Simulation summary

[r²SCAN] orthorhombic ZrPd5Au2 [Pbam]: average Bader charge of Zr = 1.87 e, average Bader charge of Pd = -0.21 e, average Bader charge of Au = -0.42 e
[r²SCAN] monoclinic Sc5SbSe5 [C2/m]: average Bader charge of Sc = 1.68 e, average Bader charge of Sb = -1.64 e, average Bader charge of Se = -1.35 e